Hf2ScN [P63/mmc]
functional: PET-OMAD-S (machine-learned potential)
volume: 17.1 Å³/atom